Crystal  Space group  System  Functional  Remark  Result
AlN₂Ti  #141  argon trapped by the titanium vacancy  RPBE on rescaled r2SCAN geometries  not checked against measurements; the small cell strains the interstitial, raising its energy; the lone vacancy reconstructs, with one Al atom moved from its own site to a site of Ti  log₁₀(N_vac/N_host) for a trapped Ar fraction of 0.5 at T = 100 °C -65.2; log₁₀(N_vac/N_host) for a trapped Ar fraction of 0.5 at T = 400 °C -36.1; log₁₀(N_vac/N_host) for a trapped Ar fraction of 0.5 at T = 800 °C -22.6
O interstitial near the interface of SiO₂ and Si₀.₅Ge₀.₅(001) strained to Si  -  3.7 Å into the amorphous SiO2 from interface 2, bonded to 1 O + 1 Si at charge 0, bonded to 2 Si at charge -2  r2SCAN  one site in one model; shallow levels aren't counted; its depth differs with its charge  stable charge from the valence band maximum to the conduction band minimum of Si₀.₅Ge₀.₅ -2 e
amorphous indium-gallium oxide (1:2 In:Ga)  -  In atom (with a share of the trapped electrons; neighbours O at 2.08, 2.12 and 2.17 Å; nearest metal Ga at 2.51 Å; 5.37 Å from the defect) at an O vacancy holding one H (charge -1; as H on metal; the missing O was bonded to 3 Ga; nearest metals Ga at 1.6 Å, Ga at 2.1 Å, Ga at 2.9 Å, In at 3.1 Å and In at 3.4 Å)  HSE06 on r2SCAN geometries  such values missed their lab check, which had only other elements; a learned potential made the glass; metals trap two of the electrons, and in HSE06 such forms are almost never as stable as charge +1; includes a lasting rearrangement of the glass  QCC C_Q for In-115 -434 MHz; quadrupolar asymmetry parameter ηQ 0.61
an extra Mo atom in amorphous Ga2O3  -  charge +5, Fermi level at mid-gap, mean over cells' lowest sites  r2SCAN+rVV10 on r2SCAN geometries  not checked against measurements; a learned potential made the glass; charge or spin leaves the guest in some cells  formation energy in the Mo-rich limit (bulk Mo reference) -2.81 eV; formation energy with μ_Mo set to the energy of an isolated Mo atom -8.80 eV